DFT results

formula & symmetry & method & mean distance from W to its 8 nearest neighbours [Å] \\
\hline
WMo3Nb6 & Amm2 & r²SCAN & 2.787 \\
Co3W2MoV3Ti3 & Imm2 & r²SCAN & 2.606 \\
Mo9WNb2 & Immm & r²SCAN & 2.744 \\